Simulation summary

With r2SCAN meta-GGA, we obtain for the (110) surface of B2 TiZn (13.1 Å film) (remark: doubtful: it includes the strain energy of another functional's geometry) a specific surface energy of 2.07 J m-2.
With PBE+D3(BJ), we obtain for the (11-20) surface of ordered Cd0.5Zn0.5O in R3m, No. 160 (8.4 Å film) a specific surface energy of 1.07 J m-2.
With GGA-PBE, we obtain for the (11-20) surface of LaY in R3m, No. 160 (7.4 Å film) a specific surface energy of 0.90 J m-2.
Calculations on the (001) surface of B1 indium nitride (7.1 Å film) with MACE-MPA-0 (machine-learned potential) yield a specific surface energy of 0.77 J m-2.
Calculations on the (10-10) surface of NbMn in R-3m, No. 166 (5.2 Å film) with DFT-LDA (remark: doubtful: it includes the strain energy of another functional's geometry) yield a specific surface energy of 2.11 J m-2.
With PET-OMAD-S (machine-learned potential), we obtain for the (11-20) surface of diyttrium carbide electride in R-3m, No. 166 (9.0 Å film) a specific surface energy of 1.16 J m-2.
Calculations on the (100) surface of Zr2Ti2NbN5 in C2/m, No. 12 (13.4 Å film) with GGA-PBEsol yield a specific surface energy of 2.79 J m-2.
With GGA-PBEsol, we obtain for the (010) surface of Ru2PtNi in Cm (6.6 Å film) a specific surface energy of 2.94 J m-2.